gaseous CHCNH2, 10 Pa in a N2 background of 100 Pa by unimolecular rate theory on PBE0-D3(BJ) (remark: the same calculation in ωB97M-V missed its lab check on main-group rates; faster routes may be missing) -> common logarithm of the upper bound to the total one-step unimolecular thermal decomposition rate in s⁻¹ at 100 °C -32.0, common logarithm of the upper bound to the total one-step unimolecular thermal decomposition rate in s⁻¹ at 200 °C -22.2, common logarithm of the upper bound to the total one-step unimolecular thermal decomposition rate in s⁻¹ at 300 °C -15.9, common logarithm of the upper bound to the total one-step unimolecular thermal decomposition rate in s⁻¹ at 400 °C -11.6
amorphous InGaZnO4 of low density (4.75 g/cm³), Zn atom (bonded to 4 O at 1.89 to 2.15 Å), defect-free, quenched sample 1 by LAK on r2SCAN geometries (remark: such values missed their lab check; a learned potential made the glass) -> ⁶⁷Zn quadrupolar coupling constant C_Q 29.8 MHz
wurtzite aluminum nitride, gadolinium dopant on an aluminum site, charge state 0, orientational average by PBEsol (partly with r2SCAN force constants) + T-matrix and Boltzmann transport (remark: the same calculation in r2SCAN missed its lab check) -> defect concentration for a 10% reduction in lattice thermal conductivity at 300 K 1.5e+18 cm⁻³, defect concentration for a 50% reduction in lattice thermal conductivity at 300 K 3.8e+19 cm⁻³
the reaction NbHCp2* → NbCp2* + H* on Si-terminated NbSi2(10-12) by harmonic transition-state theory on RPBE//rev-vdW-DF2 (remark: the surface itself rearranges; the barrier may be far too high, as the path may not begin at the reactant's lowest pose) -> decadic logarithm of the forward rate coefficient in s⁻¹ at 200 °C 1.8, decadic logarithm of the forward rate coefficient in s⁻¹ at 300 °C 3.8, decadic logarithm of the forward rate coefficient in s⁻¹ at 400 °C 5.2, log10 k_b (s⁻¹ per site, unit coverages) at 300 °C 5.8
gaseous Fe(O2CH), name: (formato)iron by r2SCAN-D4//ωB97X-D3(BJ) (remark: not checked against measurements) -> VDE (anion) 1.48 eV
otherwise clean Si(001)-(2×1) surface, reaction H* + H* → H2(g) (recombinative desorption) at facing atoms of two dimer rows (Si-H and Si-H), cell cross-section 2.36 nm² parallel to the surface by transition-state theory on HSE06-D3(BJ)//r2SCAN+rVV10 (remark: r2SCAN+rVV10 missed its lab check on barriers; a bare dimer is flat rather than buckled in some state; a spin crossing wasn't calculated; a state with two lone dangling bonds may have a lower, spin-polarized form; its electronic state is in doubt) -> log10 of k in 1/s for the activated step at a temperature of 400 °C -4.8, log10 of k in 1/s for the activated step at a temperature of 600 °C -0.6, log10 of k in 1/s for the activated step at a temperature of 800 °C 2.1, log10 of k in 1/s for the activated step at a temperature of 1000 °C 3.9
alpha-Si3N4 (P31c), Nb on Si's site, on the 6c site with 4 N neighbours at a mean 1.74 Å, with the pure elements as reservoirs by r2SCAN with HSE06 band edges (remark: not checked against measurements) -> formation energy for E_F in the middle of the band gap 2.74 eV, defect charge state q (E_F at midgap) 1 e
iridium cluster (n = 3) on a monolayer WSe2 support, minimum-energy configuration found, non-reacted with the surface by r2SCAN+rVV10 (remark: this method missed its lab check) -> energy released per atom when isolated adatoms aggregate into the cluster (positive if exothermic) 1.24 eV, formation energy per atom relative to the bulk metal 3.80 eV, average binding energy per atom of the supported cluster, free-atom reference (positive = bound) 3.78 eV
amorphous Ga2O3, O atom (bonded to 3 Ga; 1.67 Å from the defect) at interstitial H (charge -1; as a hydroxyl; nearest metals Ga at 2.4 Å, Ga at 2.7 Å, Ga at 2.8 Å, Ga at 2.9 Å and Ga at 3.1 Å) by HSE06 on r2SCAN geometries (remark: such values missed their lab check; a learned potential made the glass; metals trap two of the electrons, and in HSE06 such forms are almost never as stable as charge +1) -> ¹⁷O C_Q 4.73 MHz
c-boron arsenide by GGA-PBEsol -> lattice constant a 4.778 Å [lab value: a = 4.777 Å (cubic, 298 K)]
methylated amorphous SiO2 with 2.8 × 10¹⁴ Si-CH3/cm² and 1.4 × 10¹⁴ OH/cm² (SiOCH model), reaction O-H* + Ru(chd)(CO)3 → O-Ru(CO)3(chd·H)* (Ru(chd)(CO)3 = tricarbonyl(1,3-cyclohexadiene)ruthenium) at a full inhibitor layer of butylphosphonic acid (bound by BuPO3H2 + OH* → PC4H10O3* + H2O; 0.7 per nm²), cell footprint 1.45 nm² by r2SCAN+rVV10 (remark: an unconfirmed saddle; one patch of a glass that a learned potential made; the slab may have a lower form) -> Bader net atomic charge of the reacting O at the saddle point -1.53 e, Bader net atomic charge of the reacting H at the saddle point 0.23 e, Bader net atomic charge of the reacting Ru at the saddle point 0.98 e, Bader net atomic charge of the reacting C at the saddle point -0.19 e
reaction Mo((CH3)3CN)* → Mo* + (CH3)3CN* on Si-terminated hexagonal MoSi2(10-11) by optB88-vdW//rev-vdW-DF2 (remark: the same calculation in rev-vdW-DF2 missed its lab check; the saddle has no imaginary mode on a rigid slab; the barrier may be too low, as DFT didn't follow the whole path) -> E_a from the adsorbed reactant 1.10 eV
monoclinic ZrO2(-111) hydroxylated to 4.5 bridged OH groups/nm², Zr atom (in C6H17N2OZr; bonded to 2 N and O, and to 2 O of the surface) of the adsorbed product of the step O-Zr(NEtMe)3* + H2O → O-Zr(NEtMe)2(OH)* + HNEtMe (earlier: Zr(NEtMe)4 binds at O-H and loses NEtMe as HNEtMe), areal coverage of 0.75 per square nanometer by r2SCAN ΔSCF on r2SCAN+rVV10 geometries (remark: not checked against measurements; the product may have lower forms; less sure for a transition metal in a compound) -> core-level Zr 3d5/2 binding-energy shift (relative to Zr bonded to 4 N in gaseous Zr(NEtMe)4) 0.44 eV, initial-state part of the Zr 3d5/2 shift (relative to Zr bonded to 4 N in gaseous Zr(NEtMe)4) 1.11 eV, final-state (screening) part of the Zr 3d5/2 shift (relative to Zr bonded to 4 N in gaseous Zr(NEtMe)4) -0.67 eV
perovskite BaTiO3 with 1 N for O and 1 F for O in 8 formula units, lowest arrangement found, stress-free, space group Cm, pseudocubic axes a ≤ b ≤ c by DFT-LDA (remark: the same calculation in PBEsol on the r2SCAN+rVV10 structure missed its lab check) -> clamped-ion permittivity ε_∞,a 6.43, optical dielectric constant along the b axis 6.43, high-frequency dielectric constant along c 5.97
N(CH3)2 + O → CH3NCH2 + OH reaction with all species adsorbed on W(110) by r2SCAN+rVV10//rev-vdW-DF2 (remark: not checked against measurements) -> surface reaction energy ΔE, each adsorbate in its own cell 0.25 eV
Ti(HCl)(NH)* dissociation into Ti(NH)* and HCl* on the N/Ti-terminated TiN(100) surface by harmonic transition-state theory on RPBE//rev-vdW-DF2 (remark: freeing the products takes more than this barrier; only an estimate, as no saddle converged; a reactant or product has no intact minimum; further bonds break past the saddle) -> decadic logarithm of the forward rate coefficient in s⁻¹ at 200 °C 9.5, decadic logarithm of the forward rate coefficient in s⁻¹ at 300 °C 10.1, decadic logarithm of the forward rate coefficient in s⁻¹ at 400 °C 10.6
the reaction CH2C(C)CH* → CH2CC* + CH* on Al-terminated RuAl(100) precovered with 1.9 tmm per nm², 1.07 nm² cell, tmm: trimethylenemethane by harmonic transition-state theory on RPBE//rev-vdW-DF2 (remark: the barrier may be far too high, as the path may not begin at the reactant's lowest pose) -> decadic logarithm of the forward rate coefficient in s⁻¹ at 200 °C -2.4, decadic logarithm of the forward rate coefficient in s⁻¹ at 300 °C 0.3, decadic logarithm of the forward rate coefficient in s⁻¹ at 400 °C 2.3, log10 k_b (s⁻¹ per site, unit coverages) at 300 °C 0.6
the reaction COOH* → CO2* + H* on Si-terminated MnP-type RhSi(011) (axes b < a < c) by rev-vdW-DF2 -> O-H separation at the saddle point for the dissociating bond 1.46 Å, magnitude of the imaginary frequency at the transition state in the rigid-slab approximation 944 cm⁻¹, net adsorbate charge at the transition state from Bader analysis -0.82 e, ZPE correction to E_a,fwd -0.20 eV
amorphous In-Ga-Zn oxide (In:Ga:Zn = 10:1:1), O atom (neighbours In at 2.07 Å (which has 5 O), In at 2.10 Å (6 O), In at 2.10 Å (6 O)), defect-free, quenched sample 2, 1 eV broadening, energy scale calibrated to ZnO's measured peak by r2SCAN with a full core hole (remark: such values missed their lab check; a learned potential made the glass) -> O K-edge absorption onset at a cross section of 0.25 Mb 531.40 eV, centre of gravity of the oxygen K-edge X-ray absorption spectrum over 528–548 eV 537.96 eV, oxygen K-edge absorption peak energy (1st of 2 peaks) 533.4 eV, photon energy of O K-edge absorption peak 2 of 2 539.0 eV
clean (0001) surface of ruthenium, C atom (bonded to O and Co, and to 3 Ru of the surface; one of 2 alike) of intact adsorbed CoCp(CO)2, areal coverage of 0.99 per square nanometer by RPBE ΔSCF on r2SCAN+rVV10 geometries (remark: its lab check passed, but had no case like this; at best metastable, as a reacted form is lower) -> C 1s core-level binding energy relative to E_F (calibrated against one experimental peak) 285.28 eV
monoclinic HfO2 (P21/c), Sn on Hf's site by r²SCAN -> Bader charge of the Sn atom in charge state 0 2.59 e, Bader charge of the Sn atom in charge state -2 1.54 e
gaseous Ru(C4H6)(CO)2⁺, doublet, cation of: (butadiene)dicarbonylruthenium by ωB97X-D3(BJ) -> ZPE correction 2.908 eV
one indium atom on an unsupported 1T-phase HfSe2 monolayer with one selenium vacancy on the upper side by rev-vdW-DF2 on r2SCAN+rVV10 geometries (remark: not checked against measurements; assumes that the spin changes freely) -> activation energy for passing through the sheet from above, starting from the landing site 2.80 eV, penetration barrier from below, relative to the landing site 2.67 eV
zinc-blende gallium arsenide, iodine dopant on an arsenic site, net charge +2 e by GGA-PBEsol -> nearest-neighbor I–Ga distance (4 Ga atoms) 2.84 Å, radial force constant k_r between I and each of its 4 nearest Ga neighbours 1.4 eV/Å²
gas-phase dissociative electron attachment e⁻ + Rh(hfac) → Rh⁻ + hfac, hfac: hexafluoroacetylacetonato by r2SCAN-D4//ωB97X-D3(BJ) (remark: not checked against measurements; a ground state's spin is unsure; an atom's spin-orbit lowering may be too small) -> thermochemical threshold at 0 K 2.76 eV
wurtzite AlN with Mg on 12.5% of the cation sites and Ti on 12.5% of the cation sites, stress-free, one quasi-random Al36Mg6Ti6N48 cell by r2SCAN+rVV10 -> V per cation 21.68 Å^3, c-to-a ratio 1.572, internal parameter u averaged over the cell 0.3865
gas-phase SH elimination from AlCl2(SH)⁻ yielding AlCl2⁻ by ωB97M-V//ωB97X-D3(BJ) (remark: not checked against measurements) -> D(0 K) 2.64 eV
Mo(111) surface reaction step Al(CH3)2(s) + MoF6(s) → Al(CH3)2F(s) + MoF5(s), with (s) denoting an adsorbed surface species by rev-vdW-DF2 -> Mo-F separation at the saddle point for the dissociating bond 2.08 Å, length of the forming Al-F bond in the transition state 2.99 Å, magnitude of the imaginary frequency at the transition state in the rigid-slab approximation 28 cm⁻¹, net adsorbate charge at the transition state from Bader analysis -2.00 e, ZPE correction to E_a,fwd 0.05 eV
otherwise clean Ge(001)-2×1, reaction H* + H* → H2(g) (recombinative desorption) at neighbouring atoms of two dimers in one row (Ge-H and Ge-H), 2.56 nm² cell by r2SCAN+rVV10 -> TS distance between the two H atoms that become bonded 1.06 Å, TS bond length of the shorter of the two Ge–H bonds that are cleaved 1.81 Å, TS bond length of the longer of the two Ge–H bonds that are cleaved 1.83 Å, lower bound on ν_imag at the transition state 1032 cm⁻¹
HfCl4 adsorbed on fluorinated MgO(111), with 13.1 bridging F per nm², not dissociated, surface concentration 1.09E14 cm-2 by r2SCAN+rVV10 -> Bader net charge on the adsorbed molecule or its fragments 0.03 e, adsorption-induced vacuum level shift 0.06 eV
wurtzite AlN alloyed with Ca and Zr at 8.33% and 8.33% of the cation sites, respectively, (0001) film, ε_xx = ε_yy = +2%, single SQS cell (Al40Ca4Zr4N48) by r²SCAN (remark: not checked against measurements) -> piezoelectrically stiffened longitudinal sound velocity along the c axis 9.20 km s⁻¹
fluorinated bixbyite In2O3(111), with 3.4 F per nm², reaction In(hfac)2* + F* → In vacancy + InF(hfac)2(g) at a top In atom (originally bonded to 3 O and 3 F), 1.78 nm² cell by ωB97M-V//r2SCAN+rVV10 (remark: not checked against measurements; a state may be metastable) -> energy required for desorption of the etch product 5.23 eV